Simulation summary

Within SevenNet-0 (machine-learned potential), MgSc₂SeS₂Te [P1] (remark: without LO-TO splitting) is found to have a highest-frequency Γ mode without LO–TO splitting of 295 1/cm.

CaCuB [P-6m2] was studied in PET-OMat-S (machine-learned potential) (remark: without LO-TO splitting), where its highest-frequency Γ mode without LO–TO splitting equals 405 1/cm.

Within DFT (PBEsol), magnesium tantalate [P4₂/mnm] (+1.5% biaxial strain in the (001) plane) (remark: without LO-TO splitting) is found to have a highest-frequency Γ mode without LO–TO splitting of 854 1/cm.

MgHfAu₂ [Fm-3m] was studied in DFT (r2SCAN) (remark: without LO-TO splitting), where its highest-frequency Γ mode without LO–TO splitting equals 239 1/cm.

Within DFT (r2SCAN), AlBP₂ [P3m1] (+1.5% uniaxial strain along [1-100]) (remark: without LO-TO splitting) is found to have a highest-frequency Γ mode without LO–TO splitting of 700 1/cm.

Within DFT (PBEsol), Hf₆PtAl₂ [P-62m] (-3% biaxial strain in the (11-20) plane, other dimensions held) (remark: without LO-TO splitting) is found to have a highest-frequency Γ mode without LO–TO splitting of 348 1/cm.

BiSbSeTe₂ [C2/m] was studied in rVV10 (remark: without LO-TO splitting), where its highest-frequency Γ mode without LO–TO splitting equals 156 1/cm.

Al₅N₂As₃ [Imm2] was studied in DFT (r2SCAN) (remark: without LO-TO splitting), where its highest-frequency Γ mode without LO–TO splitting equals 693 1/cm.